TM gives a Ru substitutional on W in tungsten diarsenide (space group C2/m, no. 12) (1 out of 12) an average DOS within approximately ±0.4 eV of the Fermi level of 0.384 states/eV per atom. DFT (r2SCAN) gives a neutral S vacancy defect (next to 2 Ta and 1 Zr) in a sheet of Zr$_2$TaS$_6$ (27-atom supercell) (remark: doubtful) an average DOS within approximately ±0.4 eV of the Fermi level of 0.329 states/eV per atom.